First-principles data

Within DFT-r2SCAN, AlZn [P-6m2] is found to have an energy of formation of 0.1 eV per atom.
Within DFT-r2SCAN, N3UY2 [Immm] is found to have a bulk modulus of 170 GPa.